DFT results

HSE06 hybrid DFT gives platinum substitution for cobalt at the seven-fold CoSi2(001)/Si(001) interface (2D concentration of 1.69×10¹⁴ atoms per cm²) (remark: an idealized interface; the same calculation in r2SCAN failed its lab check) a shift of the electron barrier (doped less clean) of -0.06 eV.
r2SCAN with hybrid band edges gives the SiTiO4–4H-SiC interface (remark: a learned potential made the glass; this method failed a lab check: barrier for electrons) an electron barrier of 0.787 eV.
r2SCAN+rVV10 gives the Hf(0001)/Bi2Se3(0001) interface (remark: this method failed a lab check: work of separation) a work of separation of 2.75 J/m².
a dielectric-dependent hybrid + spin-orbit coupling gives the LaScO3/BiLuO3 heterojunction (substrate: BiLuO3(001)) (remark: this method failed a lab check: barrier for electrons) an electron barrier from the first layer into the second of -1.551 eV.
r2SCAN meta-GGA predicts that a HfGa3 contact on SiGe(001) has an interface energy of 1.04 J/m².
HSE06 + spin-orbit coupling predicts that InAs0.8125P0.1875/InAs0.375P0.625 on GaAs0.1875Sb0.8125(001) has an electron barrier from the first layer into the second of 0.201 eV, a hole barrier from the first layer into the second of 0.153 eV, a computed first layer's gap of 0.489 eV and a computed second layer's gap of 0.843 eV.
r2SCAN+rVV10 predicts that the Ti2GaC(10-10)/monoclinic Al2O3(100) interface (remark: this method failed a lab check: work of separation) has a work of separation of 0.69 J/m².
r2SCAN meta-GGA gives a substitutional Cd impurity (Al or Ga site) at the Al0.5Ga0.5As/GaAs(001) interface (2D concentration of 1.56×10¹⁴ atoms per cm²) an energy relative to the main interface site (in place of Ga, in the interior of GaAs) of -0.01 eV, an energy relative to the main interface site (in place of Ga, in the eighth atomic layer of GaAs) of -0.01 eV, an energy relative to the main interface site (in place of Ga, in the fourth atomic layer of GaAs) of 0.00 eV, an energy relative to the main interface site (in place of Ga, in the second atomic layer of GaAs) of 0.00 eV, an energy relative to the main interface site (in place of Al, in the first atomic layer of Al0.5Ga0.5As) of 0.02 eV and an energy relative to the main interface site (in place of Ga, in the first atomic layer of Al0.5Ga0.5As) of 0.00 eV.